crystal  case  method  remark  activation barrier relative to the adsorbed state [eV]  energy barrier of the reverse surface reaction, from adsorbed products [eV]  max(E_j − E_i) over all states i and later states j of the reaction path, including the desorbed state [eV]
low-cristobalite SiO2(101) with 4.9 single silanol groups per square nanometre  reaction O-Co(C5H5)* + H2 → O-CoH* + CpH (co-reactant's ligand exchange; following O-H* + CoCp2 → O-Co(C5H5)* + CpH; the grafted Co is bonded to one O and one OH of the surface), surface supercell of 1.63 nm²  rev-vdW-DF2//r²SCAN+rVV10  r2SCAN+rVV10 missed its lab check on barriers; a spin crossing wasn't calculated; the reference surface isn't in its lowest form  0.68  0.08  2.23